Calculated properties

Compound & Symmetry & System & Theory & Remark & Result \\
\hline
CaPt$_3$PdB & P6/mmm & neutral boron vacancy (V$_{\mathrm{B}}$), cell size N$_{atoms}$ = 36 & HSE06 hybrid DFT & - & DOS within ~0.4 eV of E$_F$ 0.352 states/eV per atom \\
CoAlSi & F-43m & neutral Si vacancy, 24-atom cell & r2SCAN meta-GGA & - & DOS within ~0.4 eV of E$_F$ 0.598 states/eV per atom \\
L12 AuCu3 & Pm-3m & - & LDA (VWN) & - & DOS within ~0.4 eV of E$_F$ 0.293 states/eV per atom \\
Au5Ag2In6Sb2 & P1 & neutral Au vacancy (site 4 of 5), 30-atom cell, from the pure elements & r2SCAN-L & doubtful: it includes the strain energy of another functional's geometry & formation enthalpy 0.3 eV \\
TiPdGe & P-6m2 & - & r2SCAN meta-GGA & - & DOS within ~0.2 eV of E$_F$ 0.449 states/eV per atom; mean carrier speed at the Fermi energy 4.075 10⁵ m/s \\
CsCuCoS$_2$ (1 0 0) & I$\bar{4}$m2 & 5.7 Å slab & DFT (PBEsol) & - & surface energy 0.4 J/m2 \\
TiIr$_2$In & I4/mmm & - & DFT (PBEsol) & - & C$_{33}$ 343.7 GPa; C$_{44}$ 114.5 GPa; polycrystalline Poisson's ratio ν (Hill average) 0.311 \\
BeZn2S3 & Imm2 & (010) surface, 21.9 Å film & DFT (PBEsol) & - & calculated bandgap 2.8 eV \\
Co$_2$Al$_5$ & P6$_3$/mmc & molybdenum substitutional on aluminum (Mo$_{\mathrm{Al}}$) (next to 6 Al and 6 Co), 1 in every 20 substituted & DFT-LDA & - & DOS within ~0.4 eV of E$_F$ 0.382 states/eV per atom \\
ScBi2SbSe6 & Cm & sheet, 2 layers & r2SCAN+D3(BJ) & - & electron effective mass 0.23 mₑ \\
CdHg$_3$Se$_2$Te$_2$ (11$\bar{2}$0) & R3m & 6.7 Å slab & HSE12 & - & E$_{vac}$ − E$_{VBM}$ 5.8 eV \\
MoPd2 & Cmcm & (100) surface, 16.4 Å film & r2SCAN+SOC & - & calculated bandgap 0.0 eV \\
La2IrAg & R-3m & (11-20) surface, 8.4 Å film & r2SCAN+SOC & - & surface energy 0.9 J/m2 \\
RbCu2VS4 & Ama2 & Te substituting for S (next to 2 Cu and 1 V), 1 in 16 & DFT (PBEsol) & - & substitutional energy 1.0 eV \\
PbFe$_2$P$_4$O$_{14}$ & P$\bar{1}$ & neutral lead on the iron site (Pb$_{\mathrm{Fe}}$) (site 2 of 2), cell size N$_{atoms}$ = 42 & r2SCAN meta-GGA & not the ground state & cell spin magnetic moment 16 Bohr magnetons; largest atomic spin magnetic moment 4.113 Bohr magnetons \\
SrRh2Zn & R-3m & (10-10) surface, 7.6 Å film & GAM & doubtful: it includes the strain energy of another functional's geometry & surface energy 1.0 J/m2 \\
MgPt$_6$Sn & P4/mmm & neutral platinum on the tin site (Pt$_{\mathrm{Sn}}$), cell size N$_{atoms}$ = 32 & HSE06 hybrid DFT & - & DOS within ~0.4 eV of E$_F$ 0.637 states/eV per atom \\
Ta4V2C3 & P3m1 & Mn substituting for Ta (site 3 of 4), 1 in 16 & r2SCAN+rVV10 & doubtful: it includes the strain energy of another functional's geometry & substitutional energy 1.4 eV \\
La$_2$PdAs (0 0 1) & Cmcm & 8.7 Å slab & r2SCAN meta-GGA & - & surface energy 1.1 J/m2 \\
Ca$_2$Rh$_3$AlSi$_4$ & P$\bar{4}$m2 & neutral silicon vacancy (V$_{\mathrm{Si}}$) (site 2 of 3), 30-atom supercell, referenced to the pure elements & HSE06 hybrid DFT & doubtful: it includes the strain energy of another functional's geometry & formation enthalpy 1.7 eV \\
Ag$_2$BrCl$_3$ & Pm & - & r2SCAN+D3(BJ) & - & E$_f$ -0.5 eV/atom \\
InGa$_3$TeSe$_3$ & P3m1 & bismuth substitutional on tellurium (Bi$_{\mathrm{Te}}$), 1 in every 4 substituted & r2SCAN+D3(BJ) & - & substitutional energy 1.5 eV \\
RhPt$_8$Pd$_2$ (0 0 1) & C2/m & 11.9 Å slab & PET-OMAD-S (machine-learned potential) & - & surface energy 2.0 J/m2 \\
Ta2CrSe6 & C2/m & sheet, 2 layers & DFT-LDA & - & DOS within ~0.2 eV of E$_F$ 0.372 states/eV per atom; spin polarisation in the vicinity of the Fermi level -37.68 %; largest atomic spin magnetic moment 2.702 Bohr magnetons \\
InAl$_3$P$_2$Sb$_2$ & P3m1 & neutral aluminum vacancy (V$_{\mathrm{Al}}$) (next to 4 Sb), cell size N$_{atoms}$ = 32 & DD-RSH-CAM & doubtful & calculated maximum gap around the Fermi energy 0.203 eV; calculated energy gap between occupied and unoccupied states 0.000 eV; cell spin magnetic moment 0.500 Bohr magnetons; largest atomic spin magnetic moment 0.057 Bohr magnetons \\
W$_2$SeTe$_3$ & - & 2D sheet & r2SCAN meta-GGA & - & DOS within ~0.4 eV of E$_F$ 0.186 states/eV per atom \\
Sc$_2$CrSbO$_8$ & Cmmm & calcium substitutional on scandium (Ca$_{\mathrm{Sc}}$), 1 in every 8 substituted & r2SCAN meta-GGA & doubtful: the moment doesn't fit the electron count, so bands are partly filled on this k-mesh & calculated maximum gap around the Fermi energy 0.708 eV; calculated energy gap between occupied and unoccupied states 0.000 eV \\
BeHg$_3$Te$_2$S$_2$ & Cmm2 & - & SevenNet-0 (machine-learned potential) & - & E$_f$ -0.2 eV/atom \\
Co$_5$Pt$_4$ & I4/mmm & - & r2SCAN meta-GGA & - & DOS within ~0.2 eV of E$_F$ 0.800 states/eV per atom; spin polarisation in the vicinity of the Fermi level -68.97 %; largest atomic spin magnetic moment 2.149 Bohr magnetons \\
Pb4CdS5 & Immm & (100) surface, 8.2 Å film & HSE12s & - & calculated E$_g$ (direct) 2.095 eV \\
Sc$_5$Co$_4$Cu (1 0 1) & P4/mmm & 12.0 Å slab & r2SCAN+rVV10 & - & surface energy 2.5 J/m2 \\
BiSbSSe2 & P2/m & - & DFT-LDA & - & calculated bandgap 0.0 eV \\